DFT results

the sodium–sulfur neutral-atom pair in isolation (lowest electronic state found) was studied in scalar-relativistic r2SCAN, where its highest occupied orbital energy (0.9 Å apart) equals -4.76 eV, its highest occupied orbital energy (1 Å apart) equals -4.55 eV, its highest occupied orbital energy (1.1 Å apart) equals -4.42 eV, its highest occupied orbital energy (1.2 Å apart) equals -4.37 eV, its highest occupied orbital energy (1.3 Å apart) equals -4.43 eV and its highest occupied orbital energy (1.4 Å apart) equals -4.61 eV.

the nickel–yttrium neutral-atom pair in isolation (lowest electronic state found) was studied in scalar-relativistic r2SCAN, where its highest occupied orbital energy (1.2 Å apart) equals -3.00 eV, its highest occupied orbital energy (1.3 Å apart) equals -2.99 eV, its highest occupied orbital energy (1.4 Å apart) equals -2.92 eV, its highest occupied orbital energy (1.5 Å apart) equals -3.22 eV, its highest occupied orbital energy (1.6 Å apart) equals -3.25 eV and its highest occupied orbital energy (1.8 Å apart) equals -3.31 eV.

an isolated pair of neutral S and Zr atoms (lowest electronic state found) was studied in scalar-relativistic r2SCAN, where its highest occupied orbital energy (0.5 Å apart) equals -5.08 eV, its highest occupied orbital energy (0.6 Å apart) equals -4.93 eV, its highest occupied orbital energy (0.7 Å apart) equals -5.33 eV, its highest occupied orbital energy (0.8 Å apart) equals -4.39 eV, its highest occupied orbital energy (0.9 Å apart) equals -3.04 eV and its highest occupied orbital energy (1 Å apart) equals -3.20 eV.

an isolated pair of neutral Zn and Rh atoms (lowest electronic state found) was studied in scalar-relativistic r2SCAN, where its highest occupied orbital energy (2.2 Å apart) equals -4.08 eV.